When the monoclinic FeCoNi (100) surface [C2/m, monoclinic] (film thickness 17.8 Å) is calculated with r2SCAN (remark: doubtful: it includes the strain energy of another functional's geometry), the E_surf is 2.03 J m-2.